compound  space group  case  theory  remark  result
Mg2Co3O8  P-1  (011) surface, ending in O over O and MgCo, from the bulk band edges  r2SCAN+U  -  EA 5.49 eV
(001)-oriented Ba2GaSn3 surface  #8  terminated by Ga over Ba  DFT-r2SCAN  -  work function Φ 3.13 eV
K2Ca6Si4O15  #13  vacant potassium site (Va_K)  r2SCAN with HSE06 band edges  further charges may be stable  ZPL position for electron capture by a center of charge 0 5.15 eV; structural relaxation energy after a defect of charge 0 captures an electron 1.38 eV; average phonon energy for electron capture in charge state 0 67 meV; S (Huang–Rhys, lower bound) for e⁻ capture at q = 0 20.5; classical barrier for nonradiative electron capture in the 0 charge state 2.56 eV; vertical emission energy for radiative electron capture by the 0 state 3.76 eV
(20-1)-oriented Sr4Ti5Si4O22 surface  #12  terminated by a half layer of Ti over 2 O, from the bulk band edges  DFT-r2SCAN  -  E_vac − E_VBM 7.06 eV
alpha-CaF2  -  lanthanum–sodium defect pair (La_Ca–Na_Ca)  DFT-HSE06  -  net spin magnetic moment ms at defect charge +1 1 μ_B; net spin magnetic moment ms at defect charge 0 0 μ_B; net spin magnetic moment ms at defect charge -1 1 μ_B
(010)-oriented Mg4VN4 surface  #2  terminated by Mg over Mg and 2 N, from the bulk band edges  DFT-HSE06  -  EA 4.09 eV
(10-10)-oriented LaMg4Cu surface  #189  terminated by Mg over Mg and Mg and, on the other side, terminated by LaMg2Cu over Mg  DFT-r2SCAN  -  average surface energy of the two slab faces 0.99 J/m²; mean tensile surface stress τ (in-plane average) 0.6 N/m
ThRhGa  #189  dilute Co impurity  DFT-r2SCAN  it replaces Rh; with a chemical potential of -1.51 eV for the replaced atom  enthalpy of solution from the pure element -0.06 eV
SiO2  -  Na_i diffusion, α-quartz, 1+ charge state  RPA+ on HSE06's orbitals  this method missed its lab check  Em along [0 0 1] 0.12 eV
α-ZnSO4  -  chlorine replacing oxygen (Cl_O), Wyckoff 4c, x = 0.13, y = 0.25, z = 0.77, in the chemical potential limit that most favors the defect  r2SCAN with HSE06 band edges  By its imaginary polar vibration the perfect crystal would distort at 0 K, and these numbers are for the undistorted form  energy of defect formation with the Fermi level at the gap centre 2.24 eV
C12H14CaN8  P21/c  -  r2SCAN+rVV10  -  depth of the monolayer conduction band minimum below the vacuum level 0.38 eV; geometric thickness of one layer (without vdW radii) 6.95 Å; bulk interlayer spacing 8.06 Å; shortest interlayer contact 2.18 Å
Rb2Hg3S4  #72  self-trapped hole polaron  r2SCAN+rVV10  -  self-trapping energy 0.24 eV; level energy relative to the VBM (E − E_VBM) 0.68 eV; lattice distortion energy 0.44 eV
Ba2Ag2CoO2Se2  I4/mmm  (105) surface, ending in half a plane of O over Ag, from the bulk band edges  DFT-r2SCAN  -  EA 3.14 eV
(0001)-oriented LaFeN2 surface  #152  terminated by a half layer of La over N  DFT-r2SCAN  -  average surface energy of the two slab faces 1.57 J/m²; ESS − EV (filled surface states) 0.38 eV; energy of the lowest unoccupied surface state below the CBM 0.55 eV; mean tensile surface stress τ (in-plane average) 0.6 N/m
(101)-oriented marcasite-type FeSe2 surface  -  terminated by Se over Fe, from the bulk band edges  DFT-HSE06  -  E_vac − E_VBM 5.36 eV
CdSiP2  I-42d  (110) surface, ending in P over CdSi, from the bulk band edges  DFT-HSE06  -  EA 3.81 eV
alpha-LaB3O6  -  interstitial lanthanum (La_i), in the growth limit that most favours this defect  r2SCAN with HSE06 band edges  -  energy of defect formation with the Fermi level at the gap centre 5.81 eV
ordered ZnSe0.5S0.5  #156  sulfur antisite on the zinc site (S_Zn), Wyckoff position 1b at (1/3, 2/3, 0.48)  DFT-HSE06  further charges may be stable  E(0/1-) - E_VBM 1.32 eV; E_CBM - E(0/1-) 1.34 eV; E(1-/2-) - E_VBM 1.72 eV; E_CBM - E(1-/2-) 0.94 eV
(10-11)-oriented SrZn2N2 surface  #164  terminated by Zn over N  DFT-r2SCAN  -  outward relaxation of surface Zn atoms relative to the slab center -0.36 Å
Y3CuO6  #2  fluorine replacing oxygen (F_O), chemical potentials from equilibrium with the compound's decomposition products, position 2i, (x, y, z) = (0.48, 0.74, 0.98)  r2SCAN with HSE06 band edges  further charges may be stable  ΔEf(q = +1) with the Fermi energy at the VBM -1.12 eV
Y2(CN2)3  #167  lanthanum replacing yttrium (La_Y), assuming phase equilibrium with the bulk decomposition products  r2SCAN with HSE06 band edges  -  ΔEf(q = 0) with the Fermi energy at the VBM 0.40 eV; ΔEf(q = -1) with the Fermi energy at the VBM 5.31 eV; ΔEf(q = -2) with the Fermi energy at the VBM 9.65 eV
hexagonal La2O3  -  carbon replacing oxygen (C_O)  DFT-HSE06  shallow levels aren't counted  most negative thermodynamically stable charge state -2 e
CaSi(PO4)2  C2/m  (001) surface, ending in half a plane of Ca over O, from the bulk band edges  DFT-HSE06  -  EA -1.67 eV
Ca3InP3  Pnma  (100) surface, ending in half a plane of P over Ca, Ca, P, Ca, InP, InP, Ca, P, Ca, Ca and 2 P, from the bulk band edges  DFT-HSE06  -  EA 2.17 eV
ferroelectric orthorhombic HfO2  -  aluminum–magnesium defect pair (Al_Hf–Mg_Hf)  DFT-HSE06  the host may rearrange around Al_Hf–Mg_Hf(-1); the host may rearrange around Mg_Hf(0)  binding energy of the complex ((Al_Hf–Mg_Hf) (q = -1) formed from Al_Hf (q = -1) + Mg_Hf (q = 0), > 0 is attractive) 1.23 eV
Ba2YCu3O7  Pmmm  -  DFT-r2SCAN  -  distance between the nearest copper and oxygen atoms 1.85 Å; distance between the nearest yttrium and oxygen atoms 2.38 Å; distance between the nearest barium and oxygen atoms 2.73 Å
(010)-oriented β-MgMoO4 surface  #12  terminated by 2 O (out of 6 O) over Mg, a half layer of Mo, 4 O (out of 6 O) and Mg2Mo2O4  DFT-r2SCAN  -  outward relaxation of surface O atoms relative to the slab center 0.05 Å
KAuS5  Ibam  Au vacancy  r2SCAN with HSE06 band edges  From another starting structure this defect rearranged the whole cell, so a lower form exists, its energies are upper limits, and its levels may be wrong  E(1+/0) - E_VBM 0.76 eV; E_CBM - E(1+/0) 1.86 eV; E(0/1-) - E_VBM 1.14 eV; E_CBM - E(0/1-) 1.48 eV
(14-50)-oriented Y3InO6 surface  #148  terminated by O over YO, from the bulk band edges  DFT-HSE06  -  E_vac − E_VBM 5.87 eV
GaxFe1−xAs (x = 0.938)  #216  substitutionally disordered alloy  DFT-r2SCAN  -  mixing energy per atom (ΔE_mix) 5.6 meV per atom; regular-solution coefficient of the mixing energy 0.192 eV per shared site; spin magnetisation per atom 0.00 μB/atom; density 5.26 g/cm3; V/V_Vegard − 1 0.3 %
SrGaAlS4  #125  gallium antisite on the strontium site (Ga_Sr), in the growth limit that most favours this defect  r2SCAN with HSE06 band edges  further charges may be stable  ΔEf(q = +1) with the Fermi energy at the VBM 0.55 eV; ΔEf(q = 0) with the Fermi energy at the VBM 2.00 eV; ΔEf(q = -1) with the Fermi energy at the VBM 3.35 eV
NbSiAs  #129  dilute P impurity  DFT-r2SCAN  it replaces As; with a chemical potential of -0.63 eV for the replaced atom  enthalpy of solution from the pure element -0.79 eV